tetragonal U3Si2C2 [I4/mmm, #139], (001) surface, terminated by a half-occupied layer of U over Si, U and C; DFT-r2SCAN; work function 3.1 eV
tetragonal In8MgLa2 [P4/mmm, #123], (001) surface, terminated by a half-occupied layer of Mg over 2 In; DFT-r2SCAN; surface energy 0.8 J/m2
monoclinic ordered Sr0.5Ca0.5O2 [C2, #5], (100) surface, terminated by a half-occupied layer of O over O; DFT-r2SCAN; outer atoms move out from slab middle (O) -0.29 Å
β-Si3N4, boron–silicon defect pair (BSi–SiN); PBE0 (remark: B_Si–Si_N(0) can rearrange into a lower defect; B_Si–Si_N can rearrange into a lower defect); binding energy (positive if they attract) (B_Si(-1) + Si_N(+1) → B_Si–Si_N(0)) 1.72 eV
olivine-type Ca2GeO4, germanium interstitial (Ge_i); DFT-HSE06 (remark: further charges may be stable); transition level above valence band (+4/+2) 1.89 eV; transition level below conduction band (+4/+2) 3.60 eV; transition level above valence band (+2/+1) 3.43 eV; transition level below conduction band (+2/+1) 2.06 eV; transition level above valence band (+1/0) 3.89 eV; transition level below conduction band (+1/0) 1.60 eV
monoclinic Mn3Ni2O8 [C2/m, #12], (31-1) surface, terminated by O over MnO2, from the bulk band edges; DFT-HSE06; ionization energy 7.5 eV
Ag3HfF7 [Cm], O on F's site, site 4b at 0.36 0.19 0.86; r²SCAN with HSE06 band edges; transition level above valence band (+1/0) 1.09 eV; transition level below conduction band (+1/0) 2.40 eV; transition level above valence band (0/-1) 1.79 eV; transition level below conduction band (0/-1) 1.70 eV
CaGa1.5Al2.5O7 [C2/c, #15], random-alloy phase; DFT-r2SCAN; volume 13 Å³/atom
orthorhombic Lu3B5O12 [Pmna, #53], lutetium interstitial (Lu_i); r²SCAN with HSE06 band edges; transition level above valence band (+3/+2) 4.69 eV; transition level below conduction band (+3/+2) 2.48 eV; transition level above valence band (+2/+1) 5.34 eV; transition level below conduction band (+2/+1) 1.83 eV; transition level above valence band (+1/0) 5.79 eV; transition level below conduction band (+1/0) 1.38 eV
Gd2Ru2O7 [Fd-3m], Gd migration by the vacancy mechanism, charge: 3, path: the easiest; r²SCAN on a learned potential's paths; migration barrier 2.59 eV
monoclinic Sr2CN2Cl2 [C2/m, #12], chlorine interstitial (Cl_i); r²SCAN with HSE06 band edges (remark: further charges may be stable); unpaired electrons (charge 0) 1; unpaired electrons (charge -1) 0.00
swedenborgite Be4NaSbO7, (11-20) surface, terminated by a half-occupied layer of Be2O4 over NaBe2SbO3, from the bulk band edges; DFT-r2SCAN; ionization energy 7.8 eV
rhombohedral ZnMgSeS [R3m, #160], sulfur vacancy defect (VS); r²SCAN with HSE06 band edges (remark: further charges may be stable); zero phonon line (electron capture at charge +2) 1.56 eV; relaxation energy (electron capture at charge +2) 1.11 eV; mean phonon energy (electron capture at charge +2) 16 meV; lower bound on the Huang Rhys factor (electron capture at charge +2) 70.0; classical barrier to nonradiative capture (electron capture at charge +2) 0.04 eV
CdTe, interstitial bromine diffusion, +1 charge state; RPA+ on HSE06's orbitals (remark: this method missed its lab check); migration barrier (in all three dimensions) 0.52 eV
tetragonal ordered CdTe0.5Se0.5 [P-4m2, #115], (112) surface, terminated by Cd over CdTeSe; r²SCAN+rVV10; outer atoms move out from slab middle (Cd) -0.60 Å
tetragonal Mn2YBaO5 [P4/mmm, #123], neutral oxygen vacancy defect (VO), Wyckoff 4i, x = 0, y = 0.5, z = 0.32, oxygen-rich growth; r²SCAN+U; unrelaxed formation energy 5.19 eV; change of net moment 0.5 μB
tetragonal Cd4TeSeS2 [I-42m, #121], (110) surface, terminated by Cd2TeSe over Cd, from the bulk band edges; r²SCAN+rVV10; electron affinity 4.9 eV
monoclinic Sn2InBi3Se8 [C2/m, #12], substitutional lead on the bismuth site (PbBi), Wyck. 4i, x/a = 0.35, y/b = 0, z/c = 0.14; r²SCAN+rVV10 with HSE06 band edges; transition level above valence band (0/-1) 0.00 eV; transition level below conduction band (0/-1) 0.65 eV
monoclinic PdN2O6 [P21/c, #14], interstitial lithium (Li_i), at the chemical potentials of the host's decomposition phases; r²SCAN+rVV10 with HSE06 band edges (remark: further charges may be stable); formation energy with Fermi level in mid gap 2.53 eV
D03 WTa3, dilute Cu dopant; DFT-r2SCAN (remark: it replaces Ta; with a chemical potential of -0.01 eV for the replaced atom); heat of solution from its element 0.65 eV
monoclinic HfO2, interstitial indium diffusion, +1 charge state; DFT-r2SCAN; migration barrier (within the (1 0 0) plane) 2.16 eV; upper bound on the migration barrier (in all three dimensions) 2.31 eV
MnGaSn2S5 [Cmc21]; r²SCAN+rVV10; exfoliation energy 39.9 meV/Å²; exfoliation energy 96 meV/atom; exfoliation energy without relaxing the layer 60.6 meV/Å²
Zn2SiO4-I, neutral oxygen vacancy defect (VO), 18f (0.0, 0.32, 0.75), under oxygen-rich growth conditions; DFT-r2SCAN; defect formation energy 5.1 eV
Ga0.378In0.622Sb [F-43m], random alloy; r²SCAN+rVV10; volume 32 Å³/atom